Computed values

DFT (PBE) predicts that hexagonal Mg₆PdAl₂ [P6̄2m] has a density of 2.85 g/cm3, a signed distance to the hull of all other phases (positive above) of 31 meV atom⁻¹, a cohesive energy Ec of 2.36 eV per atom and a N(EF) of 0.36 per eV per atom.